Computed values

| formula | symmetry | measured | theory | result |
|---|---|---|---|---|
| FeNb | R3̄m | - | r²SCAN | μ_0M (r2SCAN) 0.00 T |
| Al₄ErNi | Cmcm | - | r²SCAN | average volume per atom 17 Å³ per atom |
| AlB₄Cr₃ | Pmmm | - | r²SCAN | G-modulus 194 GPa; elastic modulus 451 GPa |
| hexagonal TeZn | P6₃mc | TeZn (zincblende, F-43m): bulk modulus 51 GPa | r²SCAN | bulk elastic modulus 49 GPa |
| IrSbTe | P213 | - | HSE | theoretical Eg 1.2 eV |
| LaScSb | I4/mmm | - | r²SCAN | average volume per atom 29 Å³ per atom |
| double perovskite Ca₂FeIrO₆ | - | - | r2SCAN+U | bulk elastic modulus 176 GPa |
| Li₄O₅Se | C2/c | - | G0W0 with the Bethe-Salpeter equation (from r2SCAN) | G0W0-BSE energy of the first direct exciton 5.05 eV; theoretical Eb of the optical-gap exciton 1.55 eV |